DFT results

1. short-circuited metal-insulator-metal stack (metal: Al(111), insulator: wurtzite Al0.67Sc0.33N(0001)), 8 cation planes thick, ordered alloy with zigzag chains of the rarer cation, fcc Al strained to fit the film, abrupt single-domain model, with 1/3 N added for each outermost cation at its top interface, polarized toward the top interface: TASK on r²SCAN+rVV10 geometries (remark: not checked against measurements; an electrode reconstructed; an electrode reconstructed in the reference capacitor) top-interface n-type SBH change from its stoichiometric value -0.33 eV
2. SiO2(0001) (α-quartz, 9.7 geminal SiOH/nm²), etch step (*O)SiF3 + HCl(g) + H2O(g) → *OH + H2O(g) + SiClF3(g) (HCl breaking the last Si-O back bond, with H2O as the proton's relay; once the site has reacted with 1 HF), 1.44 nm² surface cell: RPBE//r²SCAN+rVV10 (remark: r2SCAN+rVV10 missed its lab check on barriers; a better way to the gas may need less; a proton is already shared or passed in the adsorbed state) overall barrier height (greatest energy of any state above any preceding one, desorption steps included) 1.94 eV
3. Ir(111) slab with a p(2×2) array of O adatoms in threefold fcc positions (¼ monolayer), surface O atom (bonded to Ir, and to C of the adsorbate; 0.9 Å above the adsorbate-free surface's top heavy atom) beside intact adsorbed CF, at a coverage of 0.98/nm²: r²SCAN on r²SCAN+rVV10 geometries (remark: at best metastable, as a reacted form is lower; a bond of the surface opens) ground-state Bader charge of O -1.11 e, Bader charge of O with the core hole (hole charge included) -0.73 e
4. electron-attachment-induced cleavage of vapor-phase AlCl2(AsH3) into neutral AlCl(AsH3) and the atomic chlorine anion: B2GP-PLYP-D3(BJ)//ωB97X-D3(BJ) (remark: not checked against measurements) Eth (thermochemical, 0 K) -0.19 eV
5. amorphous HfO2 with 6.7 OH per nm², reaction Hf(NMe2)4 → HfC8H24N4(H)* (in which the surface's O-H bond parts, with what it took from the surface in brackets; Hf(NMe2)4 = tetrakis(dimethylamido)hafnium) at a full inhibitor layer of (diethylamino)trimethylsilane (bound by SiMe3(NEt2) + H* → SiC3H9* + C4H11N; 2.5 per nm²), 1.19 nm² cell: r²SCAN+rVV10 (remark: one patch of a glass that a learned potential made) net Bader charge of the reacting O atom at the TS -1.32 e, net Bader charge of the reacting H atom at the TS 0.57 e, net Bader charge of the reacting N atom at the TS -1.22 e
6. surface reaction CHNH(a) → CH(a) + NH(a) on Si-terminated MnP-structured RhSi(011) (axes b < a < c): RPBE//rev-vdW-DF2 (remark: not checked against measurements) reaction energy for separately adsorbed reactants and products 1.33 eV
7. hydrogen-passivated Si0.5Ge0.5(100)-2×1 surface (one H on each dimer atom), surface Si atom (bonded to Si and Ge, and to 2 O of the adsorbate; level with the adsorbate-free surface's top heavy atom) beside intact adsorbed O3, at a coverage of 0.82/nm²: HSE06 ΔSCF on r²SCAN+rVV10 geometries (remark: one random arrangement of the alloy; at best metastable, as a reacted form is lower; a bond of the surface opens) binding energy Eb of the silicon 2p3/2 level with respect to the vacuum level of the surface without adsorbates (calibrated to one measured line) 105.80 eV, Si 2p3/2 relative binding energy (substrate line set to zero) 1.80 eV
8. TaN in P-6m2, free-standing 0.43 nm diameter [2-1-10] nanowire, 4 atoms per repeat, as Ta2N2: r²SCAN (remark: magnetic here, unlike the bulk, perhaps spuriously) electronic density of states at the Fermi energy, N(EF) 0.270 states/(eV atom)
9. Y,Ga-codoped polar orthorhombic (Pca2_1) Hf0.5Zr0.5O2 with Y on 6.25% and Ga on 6.25% of the cation sites and compensating vacancies on 3.12% of the O sites, zero stress, one Hf14Zr14Y2Ga2O62 special quasirandom structure (SQS): r²SCAN+rVV10 (remark: not checked against measurements) a-axis lattice parameter 5.252 Å, cell length b 5.044 Å, unit-cell dimension along the c axis 5.094 Å
10. In-Ga-Zn oxide (amorphous, 2:1:1 metal atomic ratio), metal atom (of those within 4 Å) whose 1s level changes most at interstitial H (charge +1): LAK ΔSCF on r²SCAN geometries (remark: not checked against measurements; a learned potential made the glass) site-to-site variation (1σ) in the Ga 2p core-level shift across the 4 sites where the atom in question is Ga 0.18 eV
11. SiH3N(CH3)2* → N(CH3)2* + SiH3* on Si-terminated Mo3Si(110): r²SCAN+rVV10//rev-vdW-DF2 (remark: the same calculation in rev-vdW-DF2 missed its lab check; the barrier may be too low, as DFT didn't follow the whole path) activation energy from the adsorbed reactant 1.66 eV, transition-state level on the energy profile, with the gas-phase reactant as zero -0.80 eV
12. monoclinic zirconia in P2_1/c, C_i center, charge state +4: r²SCAN (remark: such values missed their lab check) initial-state shift in O 1s core-electron binding energy (ΔCEBE) from its perfect-crystal value, for a single atom 4.4 Å from the defect center 0.99 eV, initial-state shift in O 1s core-electron binding energy (ΔCEBE) from its perfect-crystal value, for a single atom 4.6 Å from the defect center 0.93 eV
13. gaseous (N,N'-diisopropylacetamidinato)copper dimer ([Cu(iPr-amd)]2), Cu atom (bonded to 2 N; one of 2 alike), gas phase, single molecule: HSE06 ΔSCF on r²SCAN+rVV10 geometries (remark: its lab check passed, but lacked some of these elements; less sure for a transition metal in a compound) core-level Cu 2p3/2 binding-energy shift (relative to Cu bonded to 2 O and 2 C in gaseous Cu(hfac)(vtms)) -2.14 eV
14. L21 Ni2HfAl, monocrystalline, zero surface specularity, mean over crystallographic orientations: PBEsol + a Boltzmann size-effect model (remark: not checked against measurements; its bulk resistivity comes from a calculation that missed its lab check) electrical resistivity as a 5 nm thin film at 295 K 46.0 uOhm cm, electrical resistivity as a 10 nm thin film at 295 K 40.5 uOhm cm, electrical resistivity as a 20 nm thin film at 295 K 38.0 uOhm cm, electrical resistivity as a 50 nm thin film at 295 K 36.5 uOhm cm
15. Pt diffusion in the Σ9 symmetric tilt grain boundary of fcc Cu with (221) boundary plane and [1-10] tilt axis: PBEsol (remark: the same calculation in r2SCAN missed its lab check) segregation energy, E_seg, with respect to the most stable bulk site in Cu (negative for attraction) -0.10 eV
16. gas-phase ligand exchange Ru(CH3)Cp(CO)2 + AlH3 → RuH(CH3)(CO)2 + AlH2Cp: ωB97M-V//ωB97X-D3(BJ) (remark: not checked against measurements) H(TS) − ΣH(isolated starting reactants) at 298 K for step 1 of 2 on the singlet path 46.2 kJ mol⁻¹
17. scandium trialuminide in Pm-3m, I bound to the Al vacancy, I coordination: 4 Sc + 8 Al, vacancy E_f included, I ref.: HI with H2 evolved, Al ref.: pure element: PBEsol on rescaled r²SCAN geometries (remark: not checked against measurements) E_sol (no ZPE) 2.59 eV, ΔE_sol (with r2SCAN ZPE correction) 2.60 eV
18. L12 CuAu3: HSE06 (remark: not checked against measurements) ρ₀λ figure of merit in the constant-mean-free-path approximation 10.8 ×10⁻¹⁶ Ω m²
19. reaction Mo((CH3)3CN)2(N(CH3)2)2* → Mo(CH3C(CH2)(CH3)N)((CH3)3CN)(N(CH3)2)2* + H* on Mo(110) precovered with 4.6 O per nm², surface cell area 1.75 nm²: harmonic transition-state theory on RPBE//rev-vdW-DF2 (remark: may be too fast, as any rise to the separated fragments isn't counted) log10 of the reactive sticking probability at 300 °C, assuming no blocking by the layer -26.4
20. titanium nitride in Fm-3m, isolated [100] nanowire with a diameter of 0.83 nm, made, periodic Ti12N12 cell of 24 atoms, current parallel to the wire at 300 K, weighted by atomic-sphere projections: r²SCAN relative contribution of under-coordinated atoms to the ballistic conductance 82.0 %
21. polar o-phase (Pca21) Hf0.5Zr0.5O2 containing uncompensated O vacancies at a site concentration of 1.56%, zero stress, single Hf16Zr16O63 SQS, single domain, axis 1 ∥ long axis, axis 3 ∥ P (fluorite reference): r²SCAN+rVV10 clamped-ion piezoelectric coefficient e33 0.64 C/m², relaxed-ion minus clamped-ion piezoelectric constant e33 -2.34 C/m², clamped-ion elastic stiffness constant c33 430 GPa
22. bromine–lutetium neutral-atom pair in isolation, most stable electronic state found within the spin-unrestricted approach: scalar-relativistic Hartree-Fock (remark: unlike r2SCAN's) 2M_S at R = 1 Å 4, 2M_S at R = 1.1 Å 4
23. β-silicon nitride in P6_3/m, nearest-neighbor Al_Si–O_N pair, charge 0, on the N site with 3 Si at 1.73 Å, atom: Al with 3 N at 1.81 Å and 1 O at 1.89 Å, part of the defect: PBEsol ΔSCF on r²SCAN geometries (remark: such values missed their lab check, which had only other elements) ΔEB(Al 2p) relative to Al_Si (q = -1) 1.30 eV
24. Hf0.5Zr0.5O2 (polar orthorhombic Pca2₁) doped with Co on 6.25% of the cation sublattice and charge-balanced by vacancies on 3.12% of O sites, zero stress, single Hf15Zr15Co2O62 SQS, single domain, axis 1 ∥ long axis, axis 3 ∥ P (fluorite reference): PBEsol (remark: not checked against measurements; the gap is narrow, which makes responses unsure) elastic constant C44 71 GPa, elastic constant C55 74 GPa, elastic constant C66 100 GPa
25. unsupported 6-cation-layer ZrO2 (-111) slab cleaved from the monoclinic P21/c phase, clean surfaces, 2 Al substituting for Zr and 1 O vacancy per 44 Å² cell, dopants in the central layers: one-shot HSE06 on r²SCAN+rVV10 orbitals and geometries (remark: not checked against measurements; the doped film is only metastable) E_sol(Al) w.r.t. α-Al₂O₃ and monoclinic ZrO2 1.435 eV per Al
26. CH3N(C)CHCH(O)N(CH)CH3 on the (0001) surface of cobalt: optB88-vdW//rev-vdW-DF2 (remark: the same calculation in rev-vdW-DF2 missed its lab check) ΔE_form (ref. CH4(g), NH3(g), H2O(g), H2(g)) 7.39 eV
27. an O vacancy near the interface of HfO2/SiO2 on Si(001), 1.1 Å into the amorphous SiO2 from interface 1, the upper (001) face of Si against SiO2, total charge 0, reaction: Si-Si + HF → Si-F + H-Si: r²SCAN+rVV10 (remark: one path at one site in one model; may include a change elsewhere in the stack; not checked against measurements) forward activation energy 0.89 eV, reverse barrier 3.37 eV, ΔE_rxn -2.49 eV
28. vapor-phase elimination of atomic Cl from SbCl2(SH) to give SbCl(SH): ωB97M-V//ωB97X-D3(BJ) (remark: not checked against measurements) energy required to break the bond at T = 0 K 3.33 eV
29. Al(CH3)3* + CuCl* → Al(CH3)3Cl* + Cu* on θ-CuAl2(001) (Al termination): harmonic transition-state theory on optB88-vdW//rev-vdW-DF2 (remark: the same calculation in rev-vdW-DF2 missed its lab check on barriers; the surface itself rearranges) log10 of the reverse rate coefficient in s⁻¹ per surface site at 300 °C, for unit coverages of the reacting species 9.4
30. the gas-phase dissociative ionization e⁻ + GeH2(tBu) → GeH2 + tBu⁺ + 2 e⁻: r²SCAN-D4//ωB97X-D3(BJ) (remark: not checked against measurements) Eth (thermochemical, 0 K) 8.55 eV
31. Sn on Ta's site in amorphous Ta2N, mean over sites: r²SCAN (remark: not checked against measurements; a learned potential made the glass) substitution energy relative to bulk Sn and bulk Ta 2.27 eV
32. Ti2AlC in P6_3/mmc, Si_i diffusion: optB86b-vdW on r²SCAN geometries (remark: not checked against measurements) migration barrier within the (001) plane 0.23 eV, Em (3D), upper bound 6.30 eV, E_sol of Si at the highest saddle point (μ_Si = E_bulk) 0.32 eV